Relaxed structures from a DFT study of an O vacancy near the interface of monoclinic ZrO2(001) on amorphous SiO2

They can include metastable forms and reference structures, such as a clean host or a free molecule. Learned potentials proposed many of the starting structures, and made any amorphous part.

A periodic cell (O177Si39Zr50, charge -1, net moment 1 μB), relaxed in r2SCAN:
266
Lattice="11.5549 0 0 0.1303 11.6515 0 0 0 26.6745" pbc="T T T"
O 3.495 11.416 0.045
O 10.612 1.855 0.107
O 0.569 4.123 0.062
O 2.907 8.7 0.082
O 8.038 8.918 0.126
O 1.175 6.803 0.183
O 6.249 4.198 0.311
O 2.808 2.297 0.493
O 0.605 9.392 0.468
O 7.516 0.281 0.618
O 9.768 5.356 0.558
Zr 5.743 11.492 0.704
O 5.488 7.078 0.803
Zr 3.554 6.83 1.027
Zr 10.105 9.086 1.001
Zr 0.815 2.251 1.253
Zr 7.855 4.532 1.258
Zr 9.205 0.792 1.411
Zr 4.804 3.22 1.401
Zr 2.445 10.185 1.537
Zr 0.179 5.644 1.614
Zr 6.889 8.043 1.703
O 1.219 0.324 1.773
O 8.413 2.72 1.829
O 3.697 4.915 1.77
O 5.959 9.824 1.921
O 10.774 7.435 2.046
O 5.538 1.463 2.37
O 10.208 10.783 2.412
O 7.838 6.22 2.493
O 0.932 3.809 2.57
O 3.358 8.472 2.57
O 10.921 1.749 2.768
O 6.373 4.046 2.848
O 1.798 6.323 2.782
O 8.718 8.727 2.756
O 3.917 11.078 2.751
O 3.583 2.867 3.248
O 1.235 9.817 3.224
O 8.195 0.559 3.293
O 10.457 5.186 3.282
O 5.944 7.64 3.524
Zr 7.216 2.317 3.728
Zr 2.67 4.653 3.737
Zr 0.372 11.634 3.69
Zr 9.618 7.054 3.773
Zr 4.872 9.441 3.78
Zr 4.018 1.058 4.04
Zr 8.748 10.393 4.125
Zr 10.962 3.376 4.18
Zr 6.387 5.749 4.208
Zr 1.83 8.054 4.172
O 1.966 0.803 4.418
O 8.947 3.046 4.549
O 4.391 5.402 4.513
O 6.74 10.08 4.515
O 11.393 7.687 4.618
O 5.908 1.339 5.059
O 1.316 3.637 5.134
O 10.636 10.644 5.075
O 8.307 5.981 5.157
O 3.738 8.244 5.194
O 11.252 1.478 5.384
O 6.683 3.806 5.431
O 2.098 6.061 5.418
O 9.085 8.441 5.433
O 4.447 10.82 5.368
O 3.62 2.055 5.947
O 8.347 11.439 5.945
O 10.584 4.426 5.993
O 6.023 6.652 6.105
Zr 1.607 1.734 6.329
Zr 6.331 11.04 6.345
Zr 8.557 4.089 6.4
Zr 3.94 6.432 6.426
Zr 11.019 8.681 6.413
Zr 9.977 0.422 6.734
Zr 5.355 2.778 6.745
Zr 3.052 9.676 6.688
Zr 0.791 5.083 6.81
Zr 7.784 7.405 6.828
O 2.099 11.489 7.039
O 9.077 2.274 7.212
O 4.409 4.57 7.197
O 6.824 9.204 7.172
O 11.425 6.892 7.284
O 6.256 1.077 7.698
O 10.94 10.383 7.674
O 1.655 3.371 7.76
O 8.641 5.7 7.828
O 4.028 8.026 7.849
O 0.108 1.28 8.017
O 4.861 10.606 7.978
O 7.079 3.652 8.052
O 2.448 5.946 8.083
O 9.446 8.236 8.13
O 1.849 9.28 8.412
O 8.852 0.074 8.557
O 4.291 2.44 8.59
O 11.214 4.72 8.675
O 6.71 7.087 8.749
Zr 1.089 11.169 8.917
Zr 7.969 1.888 8.964
Zr 3.345 4.237 9.023
Zr 5.702 8.884 8.987
Zr 10.312 6.555 9.142
Zr 4.737 0.589 9.314
Zr 0.148 2.906 9.421
Zr 9.428 9.917 9.391
Zr 7.149 5.254 9.482
Zr 2.496 7.615 9.466
O 2.723 0.197 9.71
O 7.451 9.578 9.822
O 5.136 4.919 9.938
O 9.71 2.411 9.981
O 0.525 7.134 9.995
O 6.623 0.841 10.312
O 11.309 10.2 10.252
O 2.016 3.189 10.364
O 9.007 5.423 10.483
O 4.429 7.796 10.461
O 0.466 0.976 10.614
O 7.389 3.312 10.602
O 5.181 10.306 10.578
O 2.843 5.635 10.685
O 9.761 7.962 10.834
O 4.333 1.622 11.13
O 2.105 8.971 11.087
O 9.016 11.063 11.201
O 11.325 3.908 11.332
Zr 2.32 1.207 11.589
O 6.741 6.186 11.618
Zr 9.272 3.655 11.673
Zr 4.734 5.979 11.693
Zr 7.108 10.535 11.685
Zr 6.156 2.216 11.845
Zr 0.098 8.345 11.765
Zr 10.676 0.001 11.894
Zr 3.85 9.547 11.942
Zr 1.557 4.633 12.079
O 3.033 11.237 12.431
Zr 8.477 7.094 12.465
O 7.598 8.838 12.489
O 5.011 3.864 12.572
O 1.476 6.99 12.617
O 11.062 9.938 12.768
O 9.681 1.664 12.926
O 2.542 2.91 12.926
O 7.235 0.69 12.967
O 7.645 3.104 13.131
O 3.998 7.824 13.101
O 0.676 0.649 13.234
O 9.443 4.972 13.188
O 5.485 10.606 13.159
O 3.294 5.479 13.338
O 10.569 7.135 13.284
Si 4.004 3.098 13.611
O 4.76 1.588 13.697
Si 8.27 1.729 13.732
O 0.495 4.867 13.721
Si 2.712 6.967 13.651
Si 10.679 5.642 14.015
Si 5.029 0.041 14.308
O 1.566 9.888 14.332
O 8.164 6.993 14.476
Si 0.812 11.364 14.536
O 3.907 3.572 15.112
O 2.263 7.462 15.138
O 3.926 11.102 15.136
O 10.858 11.108 15.13
O 8.186 1.697 15.361
O 6.12 0.243 15.475
O 10.504 5.423 15.619
Si 1.588 8.863 15.605
O 9.03 9.203 15.665
O 1.505 0.372 15.794
Si 8.327 7.736 15.878
O 11.6 8.739 16.063
Si 10.424 9.874 16.097
Si 6.874 1.388 16.311
Si 2.906 11.181 16.366
O 5.97 2.735 16.531
O 6.872 7.907 16.545
Si 4.583 3.595 16.562
O 2.454 9.654 16.744
O 4.764 5.162 16.902
Si 10.376 5.912 17.148
O 9.167 6.98 17.076
O 3.475 2.957 17.544
O 3.42 0.293 17.626
O 0.209 6.603 17.619
O 10.309 10.465 17.584
O 4.641 7.747 17.733
O 7.207 0.774 17.771
Si 6.144 8.375 17.888
Si 4.242 6.196 18.04
O 6.357 9.969 17.975
O 10.127 4.755 18.303
O 2.663 6.073 18.276
Si 3.067 1.669 18.414
O 1.493 1.659 18.754
Si 7.065 11.176 18.793
Si 1.218 6.457 18.865
Si 10.121 10.726 19.152
O 6.701 7.771 19.302
O 5.034 5.727 19.367
O 8.517 10.806 19.442
O 10.771 0.433 19.546
O 3.991 1.741 19.721
O 1.31 7.844 19.673
Si 10.813 4.447 19.773
O 0.64 5.298 19.838
Si 0.375 1.493 19.92
O 11.168 2.902 20.043
O 10.824 9.526 19.993
O 5.986 11.499 19.954
Si 6.202 6.498 20.166
O 7.451 5.518 20.404
Si 0.72 9.048 20.549
O 1.816 10.256 20.5
Si 4.832 0.818 20.738
O 9.858 4.873 21.011
O 1.175 1.027 21.275
O 3.681 0.023 21.6
O 5.828 1.779 21.556
Si 8.388 5.04 21.633
O 5.539 6.89 21.601
Si 2.206 11.358 21.644
O 5.277 4.271 22.073
O 0.558 8.597 22.1
O 7.788 3.615 22.195
Si 6.276 3.047 22.434
Si 5.099 5.766 22.687
O 8.366 6.204 22.783
O 1.743 10.709 23.076
O 3.603 5.895 23.217
Si 0.771 9.432 23.472
O 6.092 2.509 23.955
O 6.076 5.89 23.97
O 10.898 9.919 24.024
Si 7.484 6.646 24.094
O 7.233 8.219 24.333
O 10.223 0.711 24.4
O 1.732 4.723 24.421
O 11.362 3.003 24.481
O 3.566 1.462 24.633
O 1.37 8.478 24.628
O 8.39 10.48 24.557
Si 3.244 5.211 24.657
O 10.807 5.521 24.825
Si 9.913 10.865 24.874
Si 4.841 2.457 24.964
O 4.179 3.923 24.997
Si 0.355 4.386 25.134
Si 11.208 1.621 25.266
O 8.245 6.059 25.402
Si 7.384 9.482 25.367
O 1.152 1.049 25.683
O 3.473 6.239 25.823
O 6.044 10.264 25.778
Si 9.8 6.253 25.857
Si 2.781 1.097 26.015
O 10.23 7.772 26.063
Si 1.408 8.285 26.234
O 5.277 1.858 26.417
O 10.068 10.861 26.488

A periodic cell (O177Si39Zr50, charge -2), relaxed in r2SCAN:
266
Lattice="11.5549 0 0 0.1303 11.6515 0 0 0 26.6745" pbc="T T T"
O 3.5 11.406 0.026
O 10.617 1.844 0.11
O 0.572 4.113 0.067
O 2.903 8.677 0.072
O 8.039 8.916 0.137
O 1.156 6.789 0.156
O 6.264 4.191 0.31
O 0.599 9.387 0.422
O 2.808 2.29 0.483
O 7.516 0.281 0.617
O 9.771 5.348 0.559
Zr 5.741 11.486 0.72
O 5.483 7.079 0.815
Zr 3.548 6.824 1.046
Zr 10.113 9.08 1.008
Zr 0.818 2.235 1.266
Zr 7.864 4.529 1.271
Zr 9.205 0.784 1.42
Zr 4.819 3.214 1.405
Zr 2.442 10.169 1.522
Zr 0.191 5.641 1.623
Zr 6.884 8.041 1.726
O 1.226 0.315 1.759
O 8.428 2.718 1.837
O 3.719 4.901 1.766
O 5.959 9.827 1.926
O 10.774 7.426 2.04
O 5.546 1.451 2.367
O 10.194 10.772 2.406
O 7.845 6.214 2.499
O 0.937 3.798 2.574
O 3.367 8.471 2.566
O 1.83 6.317 2.742
O 3.9 11.086 2.737
O 10.932 1.724 2.78
O 8.722 8.714 2.767
O 6.379 4.037 2.851
O 1.182 9.78 3.129
O 3.593 2.859 3.243
O 8.188 0.554 3.292
O 10.475 5.182 3.292
O 5.944 7.631 3.529
Zr 7.221 2.313 3.735
Zr 2.678 4.648 3.732
Zr 0.403 11.579 3.696
Zr 9.636 7.054 3.788
Zr 4.842 9.442 3.793
Zr 4.02 1.05 4.039
Zr 8.741 10.387 4.131
Zr 10.971 3.354 4.18
Zr 6.387 5.754 4.22
Zr 1.864 8.076 4.207
O 1.969 0.813 4.412
O 4.399 5.386 4.516
O 6.738 10.072 4.532
O 8.951 3.036 4.556
O 11.416 7.701 4.615
O 5.908 1.345 5.06
O 1.317 3.622 5.133
O 10.618 10.649 5.072
O 8.321 5.977 5.16
O 3.824 8.198 5.199
O 11.255 1.476 5.401
O 6.69 3.804 5.436
O 2.097 6.028 5.391
O 9.106 8.439 5.443
O 4.451 10.84 5.378
O 3.621 2.06 5.947
O 8.341 11.459 5.942
O 10.586 4.417 5.992
O 6.039 6.646 6.117
Zr 1.608 1.73 6.329
Zr 6.329 11.042 6.345
Zr 8.562 4.093 6.399
Zr 3.92 6.458 6.422
Zr 11.086 8.691 6.41
Zr 3.028 9.659 6.64
Zr 9.973 0.424 6.726
Zr 5.349 2.788 6.743
Zr 0.791 5.077 6.8
Zr 7.798 7.411 6.824
O 2.096 11.49 7.047
O 9.082 2.282 7.225
O 4.404 4.574 7.206
O 6.843 9.21 7.189
O 11.413 6.877 7.281
O 6.257 1.093 7.701
O 10.931 10.4 7.676
O 1.656 3.37 7.763
O 8.644 5.702 7.831
O 4.032 8.042 7.872
O 0.107 1.281 8.028
O 4.879 10.616 7.984
O 7.079 3.661 8.055
O 2.425 5.95 8.075
O 9.453 8.236 8.15
O 1.799 9.263 8.376
O 8.835 0.075 8.557
O 4.286 2.442 8.595
O 11.207 4.712 8.677
O 6.713 7.091 8.758
Zr 1.091 11.163 8.906
Zr 7.965 1.891 8.959
Zr 3.343 4.246 9.01
Zr 5.702 8.89 8.98
Zr 10.314 6.553 9.135
Zr 4.74 0.591 9.308
Zr 0.148 2.904 9.417
Zr 2.49 7.624 9.442
Zr 9.422 9.922 9.382
Zr 7.148 5.26 9.473
O 2.727 0.187 9.72
O 7.455 9.571 9.843
O 5.137 4.924 9.944
O 9.71 2.406 9.994
O 0.52 7.138 9.995
O 6.62 0.842 10.316
O 11.299 10.198 10.252
O 2.013 3.189 10.367
O 9.002 5.424 10.486
O 4.423 7.797 10.47
O 0.469 0.974 10.616
O 7.386 3.314 10.602
O 5.183 10.307 10.582
O 2.834 5.639 10.676
O 9.759 7.958 10.852
O 4.333 1.623 11.137
O 2.1 8.991 11.062
O 9.012 11.072 11.206
O 11.325 3.917 11.335
Zr 2.321 1.208 11.582
O 6.739 6.2 11.629
Zr 9.271 3.663 11.665
Zr 4.733 5.994 11.677
Zr 7.109 10.534 11.687
Zr 6.156 2.221 11.84
Zr 0.093 8.357 11.753
Zr 10.673 0.007 11.886
Zr 3.839 9.556 11.931
Zr 1.559 4.636 12.064
O 3.03 11.244 12.447
Zr 8.48 7.1 12.461
O 7.613 8.848 12.515
O 5.01 3.866 12.574
O 1.474 7.014 12.61
O 11.07 9.95 12.773
O 9.681 1.666 12.934
O 2.538 2.915 12.926
O 7.23 0.697 12.973
O 7.645 3.112 13.132
O 3.987 7.856 13.116
O 0.669 0.658 13.24
O 9.449 4.978 13.186
O 5.484 10.608 13.162
O 3.295 5.498 13.326
O 10.57 7.147 13.299
Si 4.002 3.1 13.605
Si 2.708 6.982 13.645
O 4.753 1.592 13.707
Si 8.267 1.736 13.729
O 0.507 4.884 13.72
Si 10.685 5.648 14.01
Si 5.023 0.042 14.305
O 1.559 9.889 14.339
O 8.165 6.986 14.486
Si 0.803 11.365 14.532
O 3.904 3.586 15.104
O 2.251 7.46 15.14
O 3.924 11.102 15.142
O 10.851 11.11 15.137
O 8.18 1.705 15.361
O 6.113 0.244 15.479
O 10.501 5.41 15.616
Si 1.582 8.862 15.607
O 9.024 9.203 15.678
O 1.496 0.369 15.797
Si 8.331 7.73 15.881
O 11.595 8.744 16.078
Si 10.418 9.877 16.102
Si 6.867 1.393 16.305
Si 2.898 11.179 16.363
O 5.962 2.74 16.532
Si 4.575 3.599 16.553
O 6.879 7.892 16.563
O 2.451 9.652 16.747
O 4.756 5.165 16.904
Si 10.383 5.905 17.14
O 9.18 6.981 17.08
O 3.465 2.957 17.533
O 3.408 0.291 17.629
O 0.225 6.585 17.604
O 10.298 10.475 17.588
O 4.643 7.751 17.739
O 7.202 0.783 17.77
Si 6.147 8.377 17.895
Si 4.246 6.199 18.044
O 6.363 9.971 17.97
O 10.131 4.756 18.305
O 2.67 6.075 18.299
Si 3.059 1.672 18.407
O 1.486 1.669 18.752
Si 7.06 11.185 18.789
Si 1.217 6.463 18.863
Si 10.113 10.74 19.154
O 6.695 7.785 19.318
O 5.046 5.727 19.365
O 8.51 10.822 19.447
O 10.762 0.449 19.544
O 3.983 1.75 19.715
O 1.293 7.861 19.651
Si 10.812 4.457 19.778
O 0.635 5.314 19.846
Si 0.373 1.502 19.921
O 5.972 11.501 19.943
O 10.816 9.544 19.998
O 11.172 2.913 20.052
Si 6.201 6.505 20.176
O 7.454 5.53 20.408
Si 0.715 9.059 20.543
O 1.814 10.265 20.491
Si 4.827 0.827 20.731
O 9.855 4.88 21.014
O 1.172 1.03 21.273
O 5.831 1.79 21.536
O 3.679 0.031 21.594
Si 8.386 5.048 21.64
O 5.529 6.891 21.606
Si 2.204 11.361 21.641
O 5.273 4.275 22.07
O 0.558 8.6 22.088
O 7.784 3.62 22.192
Si 6.271 3.05 22.432
Si 5.093 5.766 22.695
O 8.365 6.211 22.786
O 1.746 10.705 23.067
O 3.599 5.897 23.224
Si 0.773 9.427 23.469
O 6.088 2.498 23.944
O 6.08 5.884 23.968
O 10.903 9.917 24.019
Si 7.485 6.644 24.106
O 7.229 8.214 24.345
O 10.223 0.705 24.4
O 1.73 4.713 24.419
O 11.362 2.995 24.485
O 3.565 1.46 24.625
O 1.381 8.461 24.605
O 8.395 10.465 24.554
Si 3.24 5.205 24.665
O 10.805 5.509 24.825
Si 9.915 10.858 24.877
Si 4.84 2.451 24.963
O 4.186 3.92 24.976
Si 0.355 4.377 25.143
Si 11.211 1.611 25.271
O 8.248 6.043 25.402
Si 7.387 9.479 25.382
O 1.154 1.031 25.666
O 3.472 6.224 25.834
O 6.046 10.263 25.778
Si 9.802 6.246 25.862
Si 2.781 1.088 26.01
O 10.218 7.769 26.051
Si 1.406 8.268 26.217
O 5.28 1.857 26.411
O 10.068 10.856 26.487

A periodic cell (O177Si39Zr50, charge -2), relaxed in r2SCAN:
266
Lattice="11.5549 0 0 0.1303 11.6515 0 0 0 26.6745" pbc="T T T"
O 3.529 11.382 0.05
O 10.649 1.806 0.132
O 0.59 4.083 0.076
O 2.933 8.663 0.079
O 8.062 8.869 0.131
O 1.194 6.763 0.186
O 6.291 4.16 0.321
O 2.836 2.262 0.494
O 0.636 9.351 0.505
O 7.546 0.235 0.631
O 9.779 5.324 0.552
Zr 5.773 11.456 0.743
O 5.519 7.035 0.794
Zr 3.588 6.785 1.028
Zr 10.128 9.038 1.032
Zr 0.848 2.202 1.276
Zr 7.888 4.478 1.287
Zr 9.234 0.734 1.446
Zr 4.843 3.179 1.418
Zr 2.492 10.149 1.543
Zr 0.184 5.598 1.627
Zr 6.923 7.986 1.714
O 1.264 0.282 1.794
O 8.452 2.663 1.843
O 3.724 4.866 1.763
O 6.003 9.773 1.927
O 10.807 7.395 2.066
O 5.564 1.415 2.371
O 10.258 10.721 2.443
O 7.855 6.168 2.507
O 3.4 8.423 2.546
O 0.95 3.762 2.58
O 3.975 11.031 2.746
O 10.952 1.694 2.786
O 1.821 6.266 2.768
O 8.745 8.676 2.767
O 6.402 3.984 2.856
O 8.228 0.496 3.305
O 3.597 2.813 3.257
O 10.482 5.143 3.294
O 1.327 9.786 3.272
O 5.962 7.595 3.522
Zr 7.25 2.254 3.746
Zr 2.677 4.593 3.745
Zr 0.394 11.596 3.728
Zr 9.65 7.028 3.832
Zr 4.927 9.395 3.791
Zr 4.029 1.005 4.074
Zr 1.849 7.982 4.115
Zr 10.978 3.325 4.209
Zr 6.428 5.699 4.225
Zr 8.802 10.321 4.187
O 1.991 0.726 4.464
O 4.41 5.351 4.487
O 6.767 10.035 4.52
O 8.962 2.99 4.566
O 11.426 7.653 4.628
O 5.921 1.301 5.061
O 1.34 3.588 5.148
O 10.702 10.599 5.108
O 8.339 5.942 5.166
O 3.684 8.245 5.16
O 4.453 10.773 5.349
O 11.276 1.435 5.401
O 6.7 3.769 5.434
O 2.095 6.038 5.397
O 9.099 8.423 5.446
O 8.376 11.416 5.944
O 3.633 1.979 5.985
O 10.59 4.357 6.002
O 6.042 6.616 6.081
Zr 1.608 1.653 6.396
Zr 8.561 4.059 6.431
Zr 3.961 6.354 6.38
Zr 6.356 11.021 6.354
Zr 11.256 8.675 6.476
Zr 10.002 0.39 6.803
Zr 5.372 2.742 6.761
Zr 0.787 5.03 6.828
Zr 3.079 9.645 6.778
Zr 7.811 7.417 6.855
O 2.116 11.394 7.11
O 4.416 4.531 7.186
O 6.825 9.193 7.183
O 9.102 2.27 7.265
O 11.337 6.779 7.256
O 6.274 1.071 7.7
O 4.06 7.923 7.739
O 10.839 10.349 7.716
O 1.664 3.312 7.762
O 8.61 5.667 7.838
O 1.346 8.885 7.914
O 4.903 10.641 7.934
O 0.127 1.207 8.025
O 2.443 5.895 8.03
O 7.06 3.632 8.057
O 9.389 8.169 8.199
O 8.774 0.063 8.561
O 4.321 2.44 8.615
O 11.225 4.647 8.707
O 6.644 7.078 8.75
Zr 7.944 1.878 8.987
Zr 3.328 4.213 9.013
Zr 5.568 8.889 8.992
Zr 1.231 10.833 8.992
Zr 10.313 6.518 9.159
Zr 4.711 0.581 9.341
Zr 2.424 7.685 9.291
Zr 0.138 2.786 9.409
Zr 9.315 9.891 9.387
Zr 7.12 5.271 9.474
O 2.724 0.271 9.717
O 7.328 9.579 9.849
O 5.101 4.918 9.936
O 9.694 2.351 10.04
O 0.488 7.131 10.053
O 6.579 0.854 10.339
O 2.019 3.112 10.341
O 11.156 10.17 10.268
O 8.999 5.407 10.472
O 4.284 7.777 10.457
O 0.453 0.914 10.634
O 7.375 3.32 10.61
O 1.943 9.359 10.592
O 5.059 10.302 10.604
O 2.773 5.583 10.655
O 9.683 7.985 10.843
O 4.31 1.619 11.187
O 8.925 11.082 11.217
O 11.341 3.795 11.382
Zr 2.279 1.173 11.598
O 6.714 6.217 11.587
Zr 9.275 3.677 11.681
Zr 4.695 6.035 11.659
Zr 11.594 8.535 11.682
Zr 7.011 10.551 11.699
Zr 6.122 2.267 11.847
Zr 10.585 0.084 11.875
Zr 3.643 9.482 11.873
Zr 1.599 4.528 11.988
Zr 8.446 7.156 12.427
O 7.572 8.878 12.534
O 2.946 11.185 12.455
O 4.937 3.9 12.605
O 1.823 7.915 12.609
O 11.034 10.067 12.798
O 7.174 0.763 12.982
O 9.632 1.71 12.966
O 2.503 2.9 12.965
O 7.626 3.185 13.145
O 9.535 5.058 13.136
O 5.425 10.645 13.148
O 3.174 5.681 13.213
O 4.259 7.896 13.152
O 0.613 0.741 13.261
O 10.575 7.319 13.25
O 0.627 5.315 13.503
Si 3.971 3.086 13.636
Si 2.837 7.212 13.645
Si 8.212 1.793 13.746
O 4.719 1.609 13.763
Si 10.729 5.829 13.928
Si 4.992 0.04 14.321
O 1.528 10.024 14.41
O 8.19 6.988 14.463
Si 0.759 11.476 14.575
O 3.843 3.663 15.104
O 2.352 7.593 15.162
O 3.89 11.125 15.166
O 10.827 11.176 15.215
O 8.127 1.754 15.376
O 6.097 0.237 15.488
O 10.636 5.484 15.53
Si 1.578 8.95 15.623
O 9.019 9.213 15.675
O 1.485 0.503 15.816
Si 8.339 7.732 15.859
O 11.585 8.751 16.048
Si 10.411 9.887 16.111
Si 6.819 1.408 16.31
Si 2.858 11.262 16.377
O 5.893 2.745 16.518
Si 4.534 3.646 16.549
O 6.895 7.884 16.561
O 2.379 9.756 16.806
O 4.758 5.207 16.893
O 9.193 6.945 17.028
Si 10.432 5.917 17.072
O 3.42 0.366 17.625
O 3.432 3.033 17.558
O 0.23 6.633 17.598
O 10.287 10.411 17.627
O 4.65 7.79 17.732
O 7.17 0.817 17.78
Si 6.164 8.392 17.885
Si 4.242 6.241 18.029
O 6.393 9.982 17.96
O 10.187 4.736 18.216
O 2.668 6.123 18.282
Si 3.059 1.729 18.421
O 1.49 1.693 18.777
Si 7.051 11.206 18.79
Si 1.215 6.488 18.855
Si 10.103 10.738 19.178
O 6.698 7.796 19.315
O 5.022 5.759 19.359
O 10.768 0.448 19.534
O 8.5 10.861 19.464
O 3.992 1.796 19.727
Si 10.819 4.457 19.716
O 1.272 7.869 19.673
O 0.643 5.31 19.811
Si 0.364 1.508 19.926
O 5.943 11.501 19.933
O 11.153 2.917 20.039
O 10.793 9.559 20.063
Si 6.192 6.515 20.163
O 7.428 5.516 20.383
O 1.798 10.271 20.511
Si 0.701 9.064 20.571
Si 4.817 0.84 20.728
O 9.842 4.901 20.933
O 1.147 1.036 21.29
O 5.843 1.773 21.545
O 3.661 0.054 21.591
Si 8.387 5.043 21.595
O 5.537 6.887 21.607
Si 2.189 11.372 21.653
O 5.294 4.261 22.068
O 0.578 8.589 22.117
O 7.805 3.612 22.167
Si 6.295 3.038 22.427
Si 5.112 5.753 22.688
O 8.376 6.204 22.747
O 1.744 10.712 23.086
O 3.616 5.865 23.22
Si 0.786 9.422 23.492
O 6.122 2.49 23.945
O 6.102 5.875 23.96
O 10.906 9.893 24.037
Si 7.51 6.635 24.076
O 7.253 8.204 24.328
O 10.241 0.678 24.427
O 1.761 4.667 24.429
O 11.38 2.964 24.499
O 3.6 1.433 24.637
O 1.387 8.47 24.645
O 8.407 10.457 24.581
Si 3.268 5.173 24.66
O 10.845 5.488 24.83
Si 9.929 10.834 24.902
Si 4.877 2.427 24.969
O 4.217 3.895 24.99
Si 0.382 4.346 25.15
Si 11.237 1.582 25.288
O 8.286 6.038 25.365
Si 7.401 9.453 25.386
O 1.185 1.006 25.683
O 3.493 6.208 25.817
O 6.061 10.23 25.796
Si 9.828 6.224 25.854
Si 2.814 1.063 26.02
O 10.265 7.739 26.072
Si 1.428 8.249 26.252
O 5.313 1.828 26.419
O 10.096 10.816 26.513
